Computed values

Compound	Space group	System	experiment	Functional	Remark	Result
Fe3SnCd2	P4/mmm	on the lattice of Fe3GaCd2	-	DFT (PBEsol)	-	density of states N(E) averaged over approximately E_F ± 0.2 eV 0.986 states/eV per atom; DOS spin polarization near E_F -59.79 %; maximum local spin moment 2.461 Bohr magnetons; m_L (most magnetic element) 0.073 Bohr magnetons
SnPtLa	#216	-	-	DFT-LDA	-	density of states N(E) averaged over approximately E_F ± 0.2 eV 1.844 states/eV per atom; average Fermi velocity 1.737 10⁵ m/s
InBi (indium bismuthide)	#129	-1.2% biaxial strain in the (100) plane	-	DFT (r2SCAN)	doubtful	density of states N(E) averaged over approximately E_F ± 0.2 eV 0.236 states/eV per atom; average Fermi velocity 6.188 10⁵ m/s; strain energy per atom 0.764 meV/atom
InAu2Sb	P4/mmm	-0.5% uniaxial strain along [100]	-	DFT-LDA	-	density of states N(E) averaged over approximately E_F ± 0.2 eV 0.382 states/eV per atom; average Fermi velocity 10.88 10⁵ m/s
W3HfC2N2	#166	-	-	HISS	-	density of states N(E) averaged over approximately E_F ± 0.2 eV 0.400 states/eV per atom
Ta2TiGe6	#21	+1.6% uniaxial strain along [001]	-	DFT (r2SCAN)	-	density of states N(E) averaged over approximately E_F ± 0.2 eV 0.262 states/eV per atom; uniaxial stress σ (positive in tension) 5.503 GPa
V2Ti2C3	#12	-2.25% biaxial strain in the (001) plane	-	DFT (PBEsol)	-	density of states N(E) averaged over approximately E_F ± 0.2 eV 0.408 states/eV per atom; strain energy per atom 16.85 meV/atom; average in-plane normal stress (+ tensile, − compressive) -11.59 GPa
PdAg2Ba	#63	-	-	GAM	-	density of states N(E) averaged over approximately E_F ± 0.2 eV 0.388 states/eV per atom
Ni3Fe4	#139	-	-	DFT (PBEsol)	-	density of states N(E) averaged over approximately E_F ± 0.2 eV 1.318 states/eV per atom; DOS spin polarization near E_F -74.21 %; maximum local spin moment 2.647 Bohr magnetons
Cd2SeTe	-	sheet	-	DFT-LDA	-	density of states N(E) averaged over approximately E_F ± 0.2 eV 0.242 states/eV per atom
Ta2Si (ditantalum silicide)	#140	-	-	SG4	-	density of states N(E) averaged over approximately E_F ± 0.2 eV 0.545 states/eV per atom
AlRhU	#189	+2.25% uniaxial strain along [0001]	unstrained AlRhU (ZrNiAl type, P-62m): ordered moment 0.94 μB (for U, polarized neutron diffraction)	WC	-	density of states N(E) averaged over approximately E_F ± 0.2 eV 1.618 states/eV per atom; DOS spin polarization near E_F 49.19 %; maximum local spin moment 1.657 Bohr magnetons
OsMoTa2	#225	+4.5% biaxial strain in the (111) plane	-	AM05	-	density of states N(E) averaged over approximately E_F ± 0.2 eV 0.253 states/eV per atom; average Fermi velocity 4.509 10⁵ m/s
Pd2Ag3Ti3	#166	-	-	PBEsol+SOC	-	density of states N(E) averaged over approximately E_F ± 0.2 eV 1.184 states/eV per atom; maximum local spin moment 0.167 Bohr magnetons; maximum absolute local orbital moment 0.004 Bohr magnetons
CuIr3Zr2Si4	#115	+3% biaxial strain in the (001) plane, other dimensions held	-	optPBE-vdW	-	density of states N(E) averaged over approximately E_F ± 0.2 eV 0.510 states/eV per atom; strain energy per atom 29.54 meV/atom; average in-plane normal stress (+ tensile, − compressive) 9.300 GPa
1T-niobium disulfide	-	at 1 GPa	-	r²SCAN+D3(BJ)	-	density of states N(E) averaged over approximately E_F ± 0.2 eV 0.592 states/eV per atom; average Fermi velocity 4.560 10⁵ m/s
CoRu7	#225	-0.8% biaxial strain in the (001) plane	-	TASK	-	density of states N(E) averaged over approximately E_F ± 0.2 eV 0.977 states/eV per atom
PtW3	#223	-	-	hybrid DFT (HSE06)	-	density of states N(E) averaged over approximately E_F ± 0.2 eV 0.667 states/eV per atom
Cu3BaO4	#65	-2.25% uniaxial strain along [100]	-	DFT (r2SCAN)	doubtful: the run may have ended in a false, metastable or unconverged electronic or spin state	density of states N(E) averaged over approximately E_F ± 0.2 eV 0.364 states/eV per atom
MoTiZr2Si4	#6	-	-	LAK	-	density of states N(E) averaged over approximately E_F ± 0.2 eV 0.462 states/eV per atom
GaRu2Sc3	#123	-	-	r²SCAN+D3(BJ)-ATM	-	density of states N(E) averaged over approximately E_F ± 0.2 eV 0.464 states/eV per atom
MnTiS8	#89	-	-	DFT (PBEsol)	-	density of states N(E) averaged over approximately E_F ± 0.2 eV 0.237 states/eV per atom
diyttrium carbide electride	#166	+3.38% shear strain between [11-20] and [0001]	-	WC	-	density of states N(E) averaged over approximately E_F ± 0.2 eV 0.934 states/eV per atom; average Fermi velocity 2.168 10⁵ m/s
TaF3Cl	#221	-	-	DFT (r2SCAN)	doubtful	density of states N(E) averaged over approximately E_F ± 0.2 eV 0.369 states/eV per atom